Within r²SCAN on HSE06 geometries, Cu on Ga's site in zinc-blende GaP in F-43m (charge -1, spin 1/2, about C1 symmetry, nucleus: Cu with 4 P at 2.29 to 2.30 Å, part of the defect and with the most spin) (remark: transition-metal guests' couplings missed their lab check; the orbital term is left out, and may be large) is found to have an axial hyperfine parameter b of copper-63 (A∥ = a_iso + 2b) of -77.1 MHz.